Relaxed structures from a DFT study of Ta on Hf's site next to Y on Zr's site in HfZrO4 (Pc)

They can include metastable forms and reference structures, such as a clean host or a free molecule. Learned potentials proposed many of the starting structures, and made any amorphous part.

A periodic cell (Hf23O96TaYZr23), relaxed in HSE06:
144
Lattice="-5.2703 -10.0914 5.0721 -5.2277 5.0457 -10.1443 5.2845 -5.0457 -10.1443" pbc="T T T"
Zr -0.09 -1.171 -17.78
O -1.34 -4.833 -16.467
O -1.353 0.101 -16.496
O -0.63 -2.304 -15.897
Hf -2.407 -6.216 -15.224
Ta 0.241 -3.877 -15.227
Hf -2.433 -1.175 -15.186
O -3.771 -5.216 -13.954
O -1.089 -4.858 -14.015
O -1.234 0.244 -13.991
O -3.817 -0.205 -13.944
O 0.751 -3.009 -13.561
O -4.519 -7.911 -13.419
O -1.89 -7.203 -13.414
O -4.562 -2.884 -13.403
O -1.957 -2.218 -13.448
Zr -2.753 -8.896 -12.676
Zr -5.389 -6.236 -12.675
Zr -0.109 -6.233 -12.683
Zr 2.515 -3.89 -12.7
Zr -2.77 -3.846 -12.666
Zr -2.735 1.168 -12.674
Y -0.084 -1.208 -12.642
O -4.008 -10.302 -11.407
O -1.381 -9.9 -11.403
O -4.024 -5.239 -11.402
O 1.261 -5.232 -11.418
O -1.38 -4.866 -11.435
O 3.876 -4.863 -11.403
O -4.013 -0.184 -11.395
O -1.399 0.22 -11.353
O 1.887 -2.811 -10.951
O -3.324 -7.897 -10.886
O -5.963 -7.262 -10.881
O -0.688 -7.231 -10.873
O -3.344 -2.852 -10.871
O -5.963 -2.195 -10.86
O -3.328 2.2 -10.858
O -0.743 -2.222 -10.725
Hf -2.428 -6.218 -10.155
Hf -2.42 -11.253 -10.137
Hf -5.058 -8.931 -10.127
Hf 0.202 -8.912 -10.143
Hf 2.834 -6.223 -10.143
Hf -5.062 -3.877 -10.143
Hf 0.208 -3.876 -10.13
Hf -2.425 -1.174 -10.121
Hf -5.049 1.175 -10.138
O -3.748 -10.209 -8.907
O -1.155 -9.925 -8.881
O -3.807 -5.226 -8.882
O 1.463 -5.227 -8.875
O -6.437 -4.863 -8.875
O -1.182 -4.861 -8.884
O 4.086 -4.865 -8.887
O -6.434 0.177 -8.876
O -1.178 0.191 -8.851
O -3.809 -0.182 -8.849
O -1.9 -7.216 -8.351
O -1.922 -12.269 -8.34
O -4.543 -7.906 -8.338
O 0.727 -7.907 -8.344
O -7.173 -7.199 -8.307
O 3.366 -7.223 -8.33
O -4.544 -2.869 -8.343
O 0.73 -2.884 -8.321
O -7.171 -2.167 -8.326
O -1.934 -2.151 -8.27
O -4.526 2.176 -8.333
Zr -0.132 -11.273 -7.604
Zr -2.756 -8.892 -7.59
Zr 2.49 -8.902 -7.607
Zr -5.393 -6.228 -7.594
Zr -0.139 -6.226 -7.602
Zr -8.023 -3.866 -7.604
Zr -2.772 -3.864 -7.605
Zr 2.502 -3.871 -7.588
Zr -5.404 -1.19 -7.612
Zr -0.135 -1.19 -7.603
Zr -2.753 1.185 -7.607
O 1.253 -10.283 -6.336
O -3.943 -10.201 -6.274
O -1.361 -9.893 -6.336
O -9.279 -5.223 -6.331
O -4.028 -5.206 -6.334
O 1.23 -5.231 -6.328
O -6.655 -4.851 -6.328
O -1.396 -4.854 -6.333
O -4.079 -0.13 -6.303
O -1.411 0.173 -6.321
O -0.719 -12.28 -5.804
O 1.918 -7.897 -5.814
O -3.346 -7.848 -5.804
O -5.959 -7.214 -5.774
O -0.706 -7.231 -5.797
O -8.592 -2.85 -5.796
O 1.936 -2.875 -5.781
O -3.347 -2.841 -5.797
O -5.965 -2.186 -5.804
O -0.684 -2.193 -5.776
O -3.356 2.151 -5.763
Hf 0.184 -13.951 -5.079
Hf -2.446 -11.248 -5.082
Hf -5.066 -8.908 -5.06
Hf 0.192 -8.916 -5.072
Hf -7.699 -6.22 -5.074
Hf -2.441 -6.209 -5.065
Hf -5.078 -3.869 -5.069
Hf 0.19 -3.881 -5.062
Hf -2.416 -1.203 -5.064
O -3.823 -10.278 -3.778
O -1.193 -9.92 -3.809
O -9.084 -5.224 -3.805
O -3.829 -5.225 -3.806
O -6.457 -4.858 -3.802
O -1.198 -4.861 -3.797
O -3.813 -0.233 -3.837
O -1.185 0.172 -3.797
O -1.926 -12.285 -3.281
O -4.554 -7.913 -3.251
O -7.189 -7.214 -3.254
O -1.936 -7.218 -3.259
O -4.553 -2.882 -3.256
O 0.714 -2.878 -3.261
O -1.914 -2.184 -3.259
Zr -2.784 -8.91 -2.52
Zr -5.412 -6.225 -2.533
Zr -0.16 -6.234 -2.521
Zr -2.781 -3.871 -2.528
Zr -0.138 -1.195 -2.524
O -1.418 -9.921 -1.256
O -4.04 -5.234 -1.259
O -1.413 -4.862 -1.254
O -4.045 -10.282 -1.246
O -3.355 -7.906 -0.712
O -5.993 -7.246 -0.733
O -3.343 -2.859 -0.721
O -0.717 -2.19 -0.716
Hf -2.458 -11.277 0.016
Hf -5.087 -8.92 0.005
Hf -2.46 -6.22 0.004
O -3.837 -10.273 1.273
O -3.829 -5.219 1.266
O -4.567 -7.915 1.805

A periodic cell (Hf23O96TaYZr23, charge -1, net moment 1 μB), relaxed in HSE06:
144
Lattice="-5.2703 -10.0914 5.0721 -5.2277 5.0457 -10.1443 5.2845 -5.0457 -10.1443" pbc="T T T"
Zr -0.098 -1.2 -17.738
O -1.349 -4.859 -16.479
O -1.356 0.155 -16.494
O -0.663 -2.228 -15.95
Hf -2.4 -6.207 -15.218
Ta 0.267 -3.881 -15.193
Hf -2.402 -1.188 -15.205
O -3.8 -5.233 -13.956
O -1.169 -4.86 -13.955
O -3.818 -0.204 -13.95
O -1.232 0.249 -13.991
O 0.758 -3.025 -13.512
O -4.527 -7.912 -13.412
O -1.893 -7.221 -13.416
O -4.559 -2.891 -13.401
O -1.959 -2.21 -13.444
Zr -2.757 -8.901 -12.676
Zr -5.387 -6.229 -12.676
Zr -0.125 -6.222 -12.688
Zr -2.76 -3.863 -12.684
Zr 2.504 -3.901 -12.701
Zr -2.736 1.162 -12.685
Y -0.087 -1.206 -12.648
O -4.008 -10.261 -11.413
O -1.379 -9.899 -11.405
O -4.018 -5.234 -11.403
O 1.26 -5.235 -11.404
O -1.377 -4.861 -11.409
O 3.88 -4.864 -11.404
O -4.008 -0.186 -11.407
O -1.398 0.223 -11.357
O -3.323 -7.884 -10.88
O -5.956 -7.239 -10.869
O -0.688 -7.23 -10.859
O -3.334 -2.853 -10.862
O 1.899 -2.821 -10.928
O -5.955 -2.191 -10.862
O -3.325 2.199 -10.87
O -0.732 -2.215 -10.719
Hf -5.047 1.174 -10.151
Hf -2.426 -11.255 -10.149
Hf -5.06 -8.92 -10.132
Hf 0.206 -8.911 -10.141
Hf -2.425 -6.215 -10.146
Hf 2.836 -6.222 -10.142
Hf -5.053 -3.869 -10.141
Hf 0.208 -3.877 -10.126
Hf -2.423 -1.175 -10.124
O -3.751 -10.21 -8.911
O -1.154 -9.917 -8.877
O -3.806 -5.223 -8.877
O 1.46 -5.229 -8.873
O -6.436 -4.86 -8.875
O -1.18 -4.858 -8.87
O 4.084 -4.873 -8.881
O -3.813 -0.18 -8.868
O -6.429 0.178 -8.882
O -1.174 0.187 -8.856
O -4.528 2.179 -8.365
O -1.926 -12.272 -8.346
O -4.542 -7.904 -8.331
O 0.722 -7.91 -8.338
O -7.174 -7.197 -8.31
O -1.904 -7.211 -8.339
O 3.354 -7.23 -8.346
O -4.544 -2.868 -8.332
O 0.726 -2.882 -8.315
O -7.168 -2.171 -8.329
O -1.937 -2.147 -8.264
Zr -0.137 -11.274 -7.605
Zr -2.757 -8.896 -7.593
Zr 2.5 -8.908 -7.598
Zr -5.396 -6.225 -7.595
Zr -0.135 -6.227 -7.599
Zr -8.024 -3.859 -7.599
Zr -2.773 -3.86 -7.598
Zr 2.503 -3.87 -7.592
Zr -5.395 -1.173 -7.598
Zr -0.136 -1.187 -7.6
Zr -2.762 1.188 -7.609
O 1.246 -10.284 -6.336
O -3.944 -10.204 -6.276
O -1.365 -9.895 -6.335
O -9.282 -5.226 -6.333
O -4.028 -5.21 -6.331
O 1.236 -5.23 -6.332
O -6.657 -4.853 -6.328
O -1.393 -4.853 -6.329
O -4.025 -0.155 -6.326
O -1.392 0.19 -6.323
O -0.717 -12.281 -5.799
O -3.342 -7.854 -5.797
O 1.907 -7.903 -5.808
O -5.954 -7.215 -5.778
O -0.707 -7.229 -5.792
O -8.592 -2.852 -5.793
O -3.338 -2.855 -5.78
O 1.934 -2.865 -5.781
O -5.96 -2.19 -5.795
O -0.69 -2.187 -5.775
O -3.355 2.218 -5.844
Hf 0.185 -13.96 -5.069
Hf -2.447 -11.252 -5.081
Hf -5.067 -8.909 -5.061
Hf 0.188 -8.919 -5.074
Hf -7.701 -6.222 -5.072
Hf -2.44 -6.208 -5.065
Hf -5.077 -3.868 -5.06
Hf 0.193 -3.879 -5.065
Hf -2.43 -1.185 -5.075
O -3.824 -10.279 -3.779
O -1.203 -9.914 -3.808
O -9.074 -5.22 -3.808
O -3.825 -5.232 -3.804
O -6.453 -4.864 -3.803
O -1.197 -4.861 -3.8
O -3.832 -0.294 -3.797
O -1.198 0.175 -3.803
O -1.926 -12.277 -3.274
O -7.175 -7.215 -3.266
O -1.933 -7.218 -3.259
O 0.714 -2.875 -3.265
O -1.913 -2.186 -3.263
O -4.55 -7.915 -3.25
O -4.566 -2.901 -3.237
Zr -2.782 -8.91 -2.524
Zr -5.41 -6.224 -2.533
Zr -0.153 -6.233 -2.532
Zr -2.784 -3.863 -2.529
Zr -0.145 -1.194 -2.53
O -1.413 -9.911 -1.257
O -4.036 -5.236 -1.256
O -1.41 -4.865 -1.26
O -4.038 -10.279 -1.248
O -3.349 -7.906 -0.712
O -5.977 -7.234 -0.725
O -3.341 -2.862 -0.717
O -0.721 -2.194 -0.732
Hf -2.455 -11.269 0.016
Hf -5.086 -8.916 0.001
Hf -2.454 -6.218 0.005
O -3.84 -10.268 1.272
O -3.825 -5.221 1.269
O -4.571 -7.915 1.807

A periodic cell (Hf23O96TaYZr23), relaxed in DD-r2SCAN (20.5% exact exchange):
144
Lattice="-5.2573 -10.0683 5.0593 -5.2122 5.0342 -10.1186 5.2723 -5.0342 -10.1186" pbc="T T T"
Zr -0.085 -1.168 -17.733
O -1.335 0.107 -16.451
O -1.321 -4.816 -16.422
O -0.623 -2.292 -15.842
Hf -2.397 -6.2 -15.184
Ta 0.243 -3.871 -15.188
Hf -2.421 -1.17 -15.147
O -1.096 -4.837 -13.978
O -1.232 0.25 -13.956
O -3.767 -5.213 -13.92
O -3.81 -0.211 -13.91
O 0.744 -3.013 -13.514
O -4.511 -7.904 -13.373
O -1.89 -7.174 -13.368
O -4.553 -2.889 -13.356
O -1.957 -2.2 -13.401
Zr 2.513 -3.881 -12.667
Zr -2.741 -8.877 -12.643
Zr -5.369 -6.219 -12.643
Zr -0.105 -6.217 -12.649
Zr -2.756 -3.84 -12.635
Y -0.077 -1.206 -12.609
Zr -2.723 1.165 -12.64
O -3.985 -10.281 -11.379
O -1.365 -9.873 -11.373
O -4 -5.23 -11.372
O 1.27 -5.224 -11.388
O -1.363 -4.849 -11.402
O 3.878 -4.848 -11.373
O -3.991 -0.186 -11.365
O -1.384 0.224 -11.323
O 1.888 -2.807 -10.91
O -3.309 -7.882 -10.844
O -5.94 -7.24 -10.84
O -0.679 -7.21 -10.83
O -3.326 -2.85 -10.829
O -5.94 -2.184 -10.817
O -3.313 2.191 -10.815
O -0.731 -2.21 -10.68
Hf -2.411 -11.225 -10.111
Hf -5.041 -8.912 -10.101
Hf 0.205 -8.894 -10.116
Hf -2.419 -6.202 -10.127
Hf 2.829 -6.206 -10.116
Hf -5.045 -3.87 -10.118
Hf 0.21 -3.869 -10.103
Hf -2.417 -1.168 -10.095
Hf -5.033 1.17 -10.112
O -3.742 -10.191 -8.887
O -1.157 -9.894 -8.86
O -3.802 -5.221 -8.861
O 1.454 -5.222 -8.855
O -6.425 -4.844 -8.855
O -1.184 -4.842 -8.862
O 4.07 -4.846 -8.865
O -6.422 0.185 -8.853
O -3.804 -0.188 -8.829
O -1.18 0.199 -8.831
O -1.922 -12.229 -8.307
O -4.535 -7.898 -8.305
O 0.72 -7.9 -8.31
O -7.16 -7.171 -8.274
O -1.899 -7.187 -8.318
O 3.351 -7.195 -8.297
O -4.537 -2.874 -8.31
O 0.724 -2.889 -8.287
O -7.157 -2.15 -8.291
O -4.52 2.16 -8.299
O -1.935 -2.134 -8.236
Zr -0.128 -11.246 -7.584
Zr -2.745 -8.874 -7.571
Zr 2.487 -8.883 -7.587
Zr -5.375 -6.212 -7.575
Zr -0.134 -6.209 -7.582
Zr -7.998 -3.858 -7.585
Zr -2.761 -3.856 -7.586
Zr 2.5 -3.863 -7.567
Zr -5.385 -1.186 -7.592
Zr -0.131 -1.186 -7.584
Zr -2.742 1.182 -7.588
O 1.261 -10.263 -6.319
O -3.923 -10.18 -6.258
O -1.346 -9.866 -6.319
O -9.243 -5.214 -6.315
O -4.006 -5.198 -6.316
O 1.239 -5.223 -6.31
O -6.626 -4.835 -6.311
O -1.38 -4.838 -6.315
O -4.055 -0.133 -6.286
O -1.396 0.178 -6.304
O -0.711 -12.248 -5.775
O 1.919 -7.883 -5.784
O -3.331 -7.834 -5.774
O -0.698 -7.209 -5.767
O 1.937 -2.872 -5.752
O -8.563 -2.848 -5.767
O -3.333 -2.839 -5.768
O -5.943 -2.175 -5.774
O -5.937 -7.193 -5.745
O -0.677 -2.183 -5.747
O -3.343 2.144 -5.733
Hf 0.185 -13.922 -5.065
Hf -2.438 -11.22 -5.068
Hf 0.193 -8.897 -5.058
Hf -7.677 -6.202 -5.06
Hf -2.432 -6.191 -5.051
Hf -5.062 -3.862 -5.055
Hf -2.409 -1.197 -5.052
Hf -5.051 -8.89 -5.047
Hf 0.192 -3.874 -5.048
O -3.819 -10.261 -3.772
O -1.197 -9.888 -3.801
O -9.065 -5.219 -3.798
O -3.824 -5.22 -3.798
O -6.446 -4.839 -3.794
O -1.2 -4.842 -3.788
O -3.811 -0.239 -3.831
O -1.189 0.179 -3.79
O -1.926 -12.245 -3.261
O -4.547 -7.906 -3.23
O -7.177 -7.185 -3.233
O -1.937 -7.19 -3.238
O -4.547 -2.886 -3.235
O 0.705 -2.882 -3.24
O -1.916 -2.166 -3.239
Zr -2.773 -8.891 -2.514
Zr -5.395 -6.209 -2.526
Zr -0.156 -6.218 -2.515
Zr -2.771 -3.863 -2.521
Zr -0.135 -1.19 -2.518
O -1.403 -9.893 -1.252
O -4.02 -5.226 -1.254
O -4.024 -10.262 -1.242
O -1.399 -4.847 -1.249
O -3.34 -7.892 -0.695
O -5.972 -7.225 -0.717
O -3.329 -2.856 -0.704
O -0.71 -2.18 -0.7
Hf -2.45 -11.248 0.016
Hf -5.072 -8.902 0.005
Hf -2.453 -6.203 0.005
O -3.834 -10.257 1.267
O -3.826 -5.215 1.261
O -4.563 -7.908 1.812

A periodic cell (Hf23O96TaYZr23, charge -1, net moment 1 μB), relaxed in DD-r2SCAN (20.5% exact exchange):
144
Lattice="-5.2573 -10.0683 5.0593 -5.2122 5.0342 -10.1186 5.2723 -5.0342 -10.1186" pbc="T T T"
Zr -0.094 -1.195 -17.694
O -1.34 0.16 -16.451
O -1.335 -4.847 -16.437
O -0.658 -2.216 -15.9
Hf -2.391 -6.192 -15.179
Ta 0.266 -3.874 -15.154
Hf -2.392 -1.183 -15.167
O -1.231 0.253 -13.958
O -3.795 -5.23 -13.923
O -1.171 -4.847 -13.921
O -3.812 -0.211 -13.918
O 0.749 -3.03 -13.466
O -4.521 -7.906 -13.367
O -1.893 -7.195 -13.37
O -4.552 -2.897 -13.355
O -1.959 -2.195 -13.4
Zr -0.121 -6.209 -12.654
Zr -2.748 -3.856 -12.652
Zr 2.502 -3.894 -12.668
Zr -2.725 1.158 -12.653
Zr -2.746 -8.884 -12.644
Zr -5.368 -6.214 -12.644
Y -0.082 -1.205 -12.616
O -3.987 -10.242 -11.385
O -1.365 -9.874 -11.375
O -3.996 -5.226 -11.373
O 1.267 -5.228 -11.374
O 3.88 -4.851 -11.374
O -1.363 -4.846 -11.378
O -3.987 -0.19 -11.377
O -1.385 0.225 -11.328
O 1.899 -2.819 -10.888
O -3.309 -7.87 -10.839
O -5.934 -7.219 -10.828
O -0.681 -7.21 -10.817
O -3.319 -2.851 -10.821
O -5.933 -2.182 -10.821
O -3.312 2.19 -10.829
O -0.722 -2.204 -10.677
Hf -2.419 -11.228 -10.124
Hf -5.044 -8.903 -10.107
Hf 0.207 -8.894 -10.115
Hf -2.418 -6.2 -10.12
Hf 2.83 -6.207 -10.116
Hf -5.038 -3.863 -10.116
Hf 0.208 -3.871 -10.101
Hf -2.416 -1.17 -10.099
Hf -5.033 1.168 -10.125
O -3.745 -10.193 -8.892
O -1.157 -9.887 -8.856
O -3.803 -5.219 -8.857
O 1.45 -5.225 -8.853
O 4.067 -4.854 -8.861
O -6.425 -4.842 -8.855
O -1.183 -4.84 -8.85
O -6.418 0.184 -8.861
O -3.808 -0.187 -8.848
O -1.177 0.193 -8.836
O -1.927 -12.234 -8.314
O -4.535 -7.898 -8.299
O 0.714 -7.904 -8.306
O -7.161 -7.171 -8.278
O -1.905 -7.184 -8.307
O 3.339 -7.203 -8.314
O -4.538 -2.874 -8.3
O 0.718 -2.888 -8.282
O -7.155 -2.156 -8.298
O -4.523 2.162 -8.333
O -1.939 -2.131 -8.232
Zr -0.134 -11.248 -7.586
Zr -2.747 -8.878 -7.575
Zr 2.496 -8.89 -7.578
Zr -5.378 -6.21 -7.576
Zr -0.131 -6.212 -7.58
Zr -7.999 -3.853 -7.58
Zr -2.763 -3.854 -7.579
Zr 2.499 -3.864 -7.573
Zr -5.378 -1.17 -7.579
Zr -0.133 -1.184 -7.582
Zr -2.753 1.183 -7.59
O 1.251 -10.265 -6.319
O -3.925 -10.184 -6.26
O -1.352 -9.87 -6.318
O -9.248 -5.218 -6.317
O -4.007 -5.203 -6.314
O 1.243 -5.223 -6.315
O -6.629 -4.839 -6.312
O -1.379 -4.84 -6.313
O -4.006 -0.16 -6.31
O -1.379 0.193 -6.307
O -0.711 -12.25 -5.772
O 1.907 -7.89 -5.78
O -3.328 -7.841 -5.768
O -5.934 -7.196 -5.751
O -0.7 -7.21 -5.764
O -8.565 -2.851 -5.765
O -3.324 -2.854 -5.751
O 1.933 -2.863 -5.754
O -5.939 -2.182 -5.766
O -3.341 2.211 -5.818
O -0.683 -2.179 -5.748
Hf 0.185 -13.932 -5.057
Hf -2.439 -11.225 -5.067
Hf 0.189 -8.902 -5.061
Hf -7.68 -6.206 -5.059
Hf -2.433 -6.192 -5.053
Hf 0.194 -3.873 -5.052
Hf -2.423 -1.181 -5.063
Hf -5.053 -8.892 -5.049
Hf -5.063 -3.863 -5.047
O -3.821 -10.263 -3.773
O -1.207 -9.885 -3.801
O -9.057 -5.217 -3.801
O -3.822 -5.228 -3.797
O -6.443 -4.846 -3.796
O -1.2 -4.843 -3.793
O -3.824 -0.299 -3.791
O -1.2 0.181 -3.797
O -1.928 -12.239 -3.254
O -4.545 -7.909 -3.231
O -7.163 -7.189 -3.248
O -1.934 -7.191 -3.24
O -4.56 -2.905 -3.219
O 0.705 -2.881 -3.246
O -1.915 -2.171 -3.244
Zr -2.772 -8.891 -2.518
Zr -5.393 -6.209 -2.527
Zr -0.15 -6.219 -2.526
Zr -2.774 -3.857 -2.523
Zr -0.142 -1.191 -2.525
O -1.4 -9.885 -1.254
O -4.017 -5.228 -1.252
O -1.397 -4.851 -1.257
O -4.018 -10.26 -1.245
O -3.336 -7.893 -0.696
O -5.957 -7.214 -0.71
O -3.329 -2.86 -0.702
O -0.716 -2.186 -0.718
Hf -2.449 -11.242 0.015
Hf -5.072 -8.899 0.001
Hf -2.448 -6.203 0.005
O -3.837 -10.253 1.265
O -3.823 -5.218 1.264
O -4.566 -7.909 1.813

A periodic cell (Hf23O96TaYZr23), relaxed in r2SCAN:
144
Lattice="-5.2808 -10.1022 5.078 -5.2348 5.0511 -10.1561 5.2962 -5.0511 -10.1561" pbc="T T T"
Zr -0.084 -1.17 -17.804
O -1.333 -4.834 -16.481
O -1.344 0.108 -16.51
O -0.628 -2.299 -15.9
Hf -2.406 -6.221 -15.243
Ta 0.246 -3.881 -15.244
Hf -2.431 -1.173 -15.206
O -3.779 -5.232 -13.971
O -1.098 -4.853 -14.028
O -3.821 -0.214 -13.962
O -1.232 0.253 -14.008
O 0.745 -3.024 -13.56
O -1.966 -2.205 -13.452
O -4.535 -7.933 -13.424
O -1.902 -7.197 -13.418
O -4.575 -2.9 -13.407
Zr -2.752 -8.906 -12.693
Zr -5.391 -6.239 -12.692
Zr -0.103 -6.238 -12.698
Zr -2.765 -3.853 -12.684
Zr 2.526 -3.894 -12.716
Y -0.077 -1.207 -12.658
Zr -2.734 1.169 -12.691
O -4.006 -10.317 -11.417
O -1.374 -9.905 -11.412
O -4.021 -5.249 -11.411
O 1.273 -5.242 -11.425
O -1.371 -4.865 -11.44
O 3.893 -4.864 -11.412
O -4.011 -0.188 -11.403
O -1.392 0.224 -11.364
O -3.323 -7.907 -10.882
O -5.966 -7.267 -10.877
O -0.682 -7.237 -10.868
O -3.341 -2.857 -10.868
O 1.898 -2.815 -10.946
O -5.966 -2.195 -10.856
O -3.327 2.201 -10.853
O -0.734 -2.22 -10.72
Hf -2.419 -11.262 -10.151
Hf 0.207 -8.924 -10.157
Hf -2.428 -6.223 -10.168
Hf 2.843 -6.227 -10.156
Hf -5.065 -3.884 -10.158
Hf -5.054 1.174 -10.151
Hf -5.063 -8.943 -10.141
Hf 0.213 -3.882 -10.142
Hf -2.425 -1.172 -10.135
O -3.755 -10.229 -8.919
O -1.157 -9.924 -8.892
O -3.814 -5.242 -8.894
O 1.466 -5.242 -8.887
O -6.448 -4.858 -8.887
O -1.184 -4.856 -8.895
O 4.093 -4.859 -8.899
O -3.816 -0.191 -8.862
O -6.445 0.188 -8.886
O -1.18 0.201 -8.864
O -1.934 -12.268 -8.338
O -4.56 -7.928 -8.336
O 0.719 -7.929 -8.342
O -7.195 -7.193 -8.306
O -1.912 -7.209 -8.349
O 3.363 -7.217 -8.329
O -4.56 -2.886 -8.342
O 0.723 -2.9 -8.319
O -7.192 -2.156 -8.323
O -1.946 -2.14 -8.269
O -4.544 2.165 -8.33
Zr -0.127 -11.283 -7.615
Zr -2.756 -8.904 -7.602
Zr 2.499 -8.913 -7.618
Zr -5.397 -6.233 -7.606
Zr -0.134 -6.23 -7.613
Zr -8.032 -3.872 -7.615
Zr -2.772 -3.87 -7.616
Zr 2.512 -3.875 -7.598
Zr -5.408 -1.19 -7.622
Zr -0.13 -1.19 -7.614
Zr -2.753 1.186 -7.618
O 1.263 -10.297 -6.339
O -3.944 -10.215 -6.278
O -1.356 -9.899 -6.339
O -9.287 -5.232 -6.335
O -4.026 -5.216 -6.336
O 1.241 -5.24 -6.33
O -6.658 -4.851 -6.331
O -1.39 -4.853 -6.335
O -4.075 -0.135 -6.306
O -1.405 0.179 -6.324
O -0.714 -12.291 -5.794
O -3.346 -7.858 -5.793
O 1.928 -7.906 -5.804
O -5.963 -7.22 -5.765
O -0.701 -7.236 -5.787
O -8.601 -2.855 -5.786
O 1.945 -2.879 -5.771
O -3.348 -2.846 -5.787
O -5.969 -2.186 -5.793
O -0.68 -2.193 -5.766
O -3.356 2.155 -5.753
Hf 0.188 -13.969 -5.087
Hf -2.447 -11.257 -5.09
Hf -5.071 -8.919 -5.067
Hf 0.195 -8.927 -5.08
Hf -7.709 -6.224 -5.081
Hf -2.441 -6.212 -5.072
Hf -5.083 -3.875 -5.076
Hf 0.193 -3.887 -5.069
Hf -2.418 -1.201 -5.073
O -3.831 -10.298 -3.785
O -1.197 -9.919 -3.814
O -9.101 -5.239 -3.812
O -3.836 -5.24 -3.812
O -6.469 -4.853 -3.808
O -1.2 -4.856 -3.802
O -3.822 -0.244 -3.841
O -1.189 0.183 -3.804
O -1.939 -12.283 -3.273
O -1.948 -7.212 -3.251
O 0.705 -2.894 -3.252
O -1.927 -2.172 -3.252
O -4.571 -7.935 -3.243
O -7.212 -7.207 -3.246
O -4.571 -2.898 -3.248
Zr -2.784 -8.92 -2.526
Zr -5.417 -6.229 -2.538
Zr -0.155 -6.239 -2.526
Zr -2.782 -3.876 -2.533
Zr -0.134 -1.194 -2.53
O -1.412 -9.926 -1.254
O -4.04 -5.244 -1.256
O -1.409 -4.862 -1.25
O -4.045 -10.297 -1.243
O -3.355 -7.916 -0.696
O -5.998 -7.252 -0.717
O -3.345 -2.863 -0.705
O -0.714 -2.19 -0.7
Hf -2.459 -11.286 0.014
Hf -5.093 -8.931 0.002
Hf -2.462 -6.224 0.003
O -3.846 -10.294 1.272
O -3.839 -5.235 1.266
O -4.587 -7.937 1.818
